Calculated properties

Formula & Symmetry & System & Functional & Remark & Result \\
\hline
α-cristobalite SiO2(101) with 4.9 single silanols per nm² & - & band of the antisymmetric C-H stretch of CH3 bonded to Si (4 modes per cell) at the reacting site after the step O-H* + SiMe3(OMe) → O-SiMe2(OMe)* + CH4, 1.6 nm² cell & DFT-PBEsol & not checked against measurements; the product may have lower forms & per-cell infrared absorption intensity for light polarized normal to the surface 3.6 km/mol \\
monoclinic HfO$_2$ & P2$_1$/c & Lu-Li pair ($\mathrm{Lu_{Hf}}$–$\mathrm{Li_{i}}$), ground-state configuration in each charge state & DFT-r2SCAN & not checked against measurements & Ω$_{rel}$ at q = 0 7.2 Å^3; rate of change of formation energy with (001) in-plane biaxial tensile strain at charge 0 -131 meV/%; formation energy change per unit tensile strain under [100] uniaxial stress, defect charge 0 -66 meV/% \\
Ge(001)-(2×1):H surface, apart from the reacting sites & - & reaction SiH2Cl2(g) → SiH2Cl* + Cl* (dissociative adsorption; SiH2Cl goes to the Ge atom and Cl to the B atom) at the two atoms of one dimer (bare Ge and bare B), 2.56 nm² surface cell & HSE06-D3(BJ)//r2SCAN+rVV10 & r2SCAN+rVV10 missed its lab check on barriers; its electronic state is in doubt & activation energy of the reverse reaction 1.21 eV \\
NO on P's site in free-standing monolayer phosphorene & - & - & DFT-HSE06 & the carrier is lower when delocalised; such values missed their lab check & (−/0) thermodynamic transition level above the valence band edge 2.01 eV; (−/0) thermodynamic transition level below the conduction band edge -0.41 eV; (0/-1) transition level referenced to vacuum -3.45 eV \\